DFT results

HSE06 hybrid DFT run on Ta2Co (space group I4/mcm) finished: N(E) within ~0.4 eV of EF = 0.657 states/eV per atom
DFT (PBEsol) run on Nb2GaC MAX phase (space group P63/mmc) finished: N(E) within ~0.4 eV of EF = 0.398 states/eV per atom
r2SCAN meta-GGA run on MgZn6Se5Te2 (space group R3m), neutral zinc vacancy (site 2 of 6), 42 atoms per supercell finished: mean outward relaxation of the nearest neighbours around the defect = -0.222 Å, maximum change in position of a host atom = 0.236 Å
OFR2 run on HfRhPtAl (space group I-4m2) finished: N(E) within ~0.4 eV of EF = 0.312 states/eV per atom